{"compound": "ZnSe", "system": "(110) film, about 12 Å thick, with S for the outermost Se", "method": "HSE06", "calculated energy band gap [eV]": 2.66}